Simulation summary

Compound  Case  Theory  Remark  Result
the reaction Al(CH3CH(CH2)CH3)3F* → Al(CH3CH(CH2)CH3)3* + F* on Al/Ir-terminated IrAl(110)  -  optB88-vdW//rev-vdW-DF2  the same calculation in rev-vdW-DF2 missed its lab check; a bond is so stretched that an adsorbate may be little more than its pieces; the barrier may be far too high, as the path may not begin at the reactant's lowest pose  activation energy from the adsorbed reactant 1.22 eV
amorphous multicomponent oxide with In, Ga and Zn cations in a mole ratio of 2:1:3  Zn atom (neighbours O at 1.96, 1.99 and 2.08 Å; H at 1.61 Å; nearest metal Zn at 2.89 Å; 1.61 Å from the defect) at an O vacancy holding one H (charge -1; as H on metal; the missing O was bonded to 1 In and 2 Zn; nearest metals Zn at 1.9 Å, Zn at 2.2 Å, In at 2.4 Å, In at 2.8 Å and Zn at 3.1 Å)  LAK on r2SCAN geometries  such values missed their lab check; a learned potential made the glass; it may ionize in a larger cell; metals trap two of the electrons, and in HSE06 such forms are almost never as stable as charge +1  ⁶⁷Zn quadrupolar coupling constant C_Q 23.0 MHz; asymmetry ηQ of the quadrupole coupling tensor 0.79